At the DFT-HSE06 level, a (100) slab of intermetallic La<sub>8</sub>AgGa<sub>2</sub> (space group No. 12) (18.1 Å thick) shows a computed energy band gap of 0.00 eV.
At the DFT-HSE06 level, a (010) slab of Ba<sub>2</sub>BiNbO<sub>6</sub> (barium bismuth niobium oxide) (space group No. 12) (12.0 Å thick) shows a ⟨d<sub>NN</sub>⟩ of 2.102 Å, an extent of the slab's atomic coordinates along the surface normal of 11.43 Å and a shortest interatomic distance of 1.811 Å.
According to r2SCAN+D3(BJ), an ultrathin sheet of gray As (number of layers: 2) has a ⟨d<sub>NN</sub>⟩ of 2.476 Å, a thickness between the outermost atoms of 6.020 Å and a mean layer spacing of 4.657 Å.
At the PET-OMat-S (machine-learned potential) level, a neutral vacant nitrogen site in C<sub>3</sub>Hf<sub>6</sub>N<sub>2</sub>O (space group No. 2) (36-atom cell, chemical potentials of the pure elements) shows a formation energy of 3.37 eV.
At the DFT-HSE06 level, a (010) slab of C<sub>3</sub>SiTa<sub>3</sub>Ti (space group No. 8) (4.6 Å thick) shows a computed energy band gap of 0.00 eV.
According to DFT-r2SCAN, a neutral native tellurium interstitial (Te_i) in monoclinic Cd3SSeTe (space group Pm) (24-atom cell) has a computed largest energy gap near the Fermi level of 0.831 eV and a computed gap between the highest occupied and lowest unoccupied levels of 0.831 eV.
At the DFT-HSE06 level, a (010) slab of intermetallic Sr<sub>4</sub>Ca<sub>3</sub>Au<sub>2</sub> (space group No. 12) (6.2 Å thick) shows a WF of 2.68 eV.
According to DFT-PBEsol, RbScGeBr6 (space group P312) has a polycrystalline shear modulus in the Voigt-Reuss-Hill approximation of 4.93 GPa, a Hill Young's modulus E<sub>H</sub> of 13.17 GPa, a stiffness matrix element C11 of 27.25 GPa, a stiffness matrix element C12 of 15.49 GPa and a stiffness matrix element C13 of 9.69 GPa.
According to DFT-r2SCAN, cobalt replacing gold in LaAuO<sub>3</sub> (lanthanum gold oxide) (space group No. 11) (site fraction 1/6) has a cell spin magnetic moment of 2 μ_B and a highest spin moment of any atom of 1.732 μ_B.
According to DFT-HSE06, iridium replacing platinum in PtPd<sub>3</sub>P (platinum palladium phosphide) (space group No. 12) (site fraction 1/6) has a substitution energy of 0.77 eV.
At the DFT-PBEsol level, the (010) surface of PbSnS2 (space group C2/m) (12.3 Å film) (remark: doubtful: the cells may differ in a second way, such as a distortion that only some of them made, so their differences needn't come from the stated change) shows a valence band maximum below the vacuum level of 4.35 eV.
At the DFT-PBEsol level, LaZn5Ga2 (space group Immm) shows an enthalpy of formation of -0.30 eV per atom.
At the HSEsol level, cadmium replacing aluminum (next to 6 Al and 6 V) in intermetallic V<sub>2</sub>Al<sub>3</sub> (space group No. 83) (site fraction 1/18) shows an electronic density of states near the Fermi level (within about 0.4 eV) of 0.419 states/eV per atom.
At the DFT-HSE06 level, a (110) slab of intermetallic Sc<sub>4</sub>PtIn<sub>3</sub> (space group No. 123) (11.4 Å thick) (remark: doubtful: it includes the strain energy of another functional's geometry) shows a specific surface energy of 1.02 J m⁻².
At the PET-OMat-S (machine-learned potential) level, hexagonal Ti4AuN3 (space group P6_3/mmc) shows an enthalpy of formation of -1.47 eV per atom.
According to BEEF-vdW, a neutral helium interstitial in O<sub>6</sub>RuTeTl (space group No. 149) (cell size N<sub>atoms</sub> = 27) has an electronic density of states near the Fermi level (within about 0.4 eV) of 0.370 states/eV per atom, a spin polarization near the Fermi level of -24.88 %, a cell spin magnetic moment of 3.719 μ_B and a highest spin moment of any atom of 1.078 μ_B.
According to DFT-r2SCAN, Lu substituting for Y in Mg3Y3Rh2Zn (space group P31m) (1 in 9) has a substitution energy of 0.05 eV.
At the PET-OMat-S (machine-learned potential) level, Ti2TaNb8 (space group C2/m) shows a K<sub>0</sub> of 152 GPa.
According to BEEF-vdW, intermetallic Nb<sub>2</sub>Ni<sub>3</sub>Al (space group No. 194) has an electronic density of states near the Fermi level (within about 0.4 eV) of 1.334 states/eV per atom.
At the DFT-PBEsol level, a (100) slab of WMoC (tungsten molybdenum carbide) (space group No. 29) (12.1 Å thick) shows a specific surface energy of 3.45 J m⁻².
According to HISS, a (110) slab of B2 CaPd (7.4 Å thick) has a computed energy band gap of 0.00 eV.
According to DFT-r2SCAN, a neutral vacant platinum site in HfPtSi<sub>2</sub> (hafnium platinum silicide) (space group No. 31) (cell size N<sub>atoms</sub> = 32) has an electronic density of states near the Fermi level (within about 0.4 eV) of 0.332 states/eV per atom.
At the DFT-r2SCAN level, a neutral sulfur-on-selenium antisite defect (site 2 of 3) in S<sub>2</sub>Se<sub>3</sub>TeZn<sub>6</sub> (space group No. 8) (cell size N<sub>atoms</sub> = 36) shows a mean outward NN displacement Δr around the defect of -0.088 Å and a greatest distance moved by any host atom of 0.098 Å.
According to RS-DDH, a neutral Rb vacancy in Rb2LiInF6 (space group Fm-3m) (40-atom cell) (remark: doubtful: the k-mesh, or the interpolation on it, may be too coarse) has a computed largest energy gap near the Fermi level of 9.163 eV and a computed gap between the highest occupied and lowest unoccupied levels of 0.000 eV.